Within r²SCAN, As2CuSr (Cmcm) is found to have a Cu–As nearest-neighbor distance of 2.45 Å and a Sr–As nearest-neighbor distance of 3.21 Å.
Within r2SCAN+rVV10, BrHSeTi (R3m) is found to have an n-type DOS effective mass of 5.1 m_e, a CB effective density of states at 300 K of 2.9e+20 cm^-3, an energy difference between the first and second conduction bands of 0.29 eV, an effective mass of holes of 0.97 m_e, a DOS effective mass m*_DOS (holes) of 3.0 m_e and a N_v at 300 K of 1.3e+20 cm^-3.